Simulation summary

amorphous C51H49 (ρ = 1.513 g/cm³)
functional: r²SCAN+rVV10
remark: a learned potential made the glass
Young modulus: 51.443 GPa
mean coordination number (MCN): 3.364
average bond length: 1.451 Å
E_form: 0.062 eV per atom
pressure (−Tr(σ)/3): 3.850 GPa

amorphous SnO2–In2O3–SiO2–Ga2O3 (59.5 mol% SnO2, 10.7 mol% In2O3, 21.4 mol% SiO2, 8.3 mol% Ga2O3)
functional: r²SCAN+rVV10
remark: a learned potential made the glass
cv (harmonic, 500 K): 0.497 J g⁻¹ K⁻¹
cv (harmonic, 600 K): 0.517 J g⁻¹ K⁻¹